formula; space group; case; theory; remark; result
betaII-dilithium manganese silicate; -; Fe dopant on a Mn site (Fe_Mn), 1 in every 4 substituted; mTASK; -; "net spin moment of the cell 19.01 μB; largest spin moment on one atom 4.619 μB"
KCl3; P-1; S substituting for Cl (4-fold site), 1 in 24; r2SCAN-L; -; "net spin moment of the cell 1.003 μB; largest spin moment on one atom 0.464 μB"
K₃B₆O₁₀Cl (KBOC); R3m; neutral missing B atom (v_B) (3-fold site), 60-atom supercell; DSH; doubtful; computed widest gap near the Fermi level 7.056 eV
Mg7In; C2/m; neutral In-on-Mg antisite (next to 12 Mg), 32-atom cell; r2SCAN+SOC; -; density of states within about 0.4 eV of the Fermi level 0.388 states/eV per atom